First-principles data

Hf$_3$VSe$_6$Te$_2$ in #6, atomically thin sheet, 1L nanosheet by HSE06+D3(BJ) → computed electronic band gap 0.00 eV
RuIrCu, slab model of the (101) surface, thickness ~10 Å, Ag replacing the outermost Cu atoms by HISS → computed electronic band gap 0.00 eV
InGaWO6 in P-421m, (100) surface, 7.0 Å film by HSE06 hybrid DFT (remark: doubtful: the cells may differ in a second way, such as a distortion that only some of them made, so their differences needn't come from the stated change) → computed electronic band gap 4.06 eV
IrCoGa$_2$(110) in #123, 6.3-Å-thick slab by r²SCAN+rVV10 → computed electronic band gap 0.00 eV
PtTa$_2$S$_6$ in #12, atomically thin sheet, 2-layer by SCAN+rVV10 → computed electronic band gap 0.00 eV
Mg5Sb in Cmmm, (100) surface, 4.4 Å film by HSE06 hybrid DFT → computed electronic band gap 0.00 eV
Ca2MnO4, (010) film, about 14 Å thick (on the ordered crystal's own axes), with Mg for the outermost Ca by HSE06 hybrid DFT → computed electronic band gap 2.44 eV
Co$_3$Ni(11$\bar{2}$0) in #166, 7.3-Å-thick slab by vdW-DF-C09 → computed electronic band gap 0.00 eV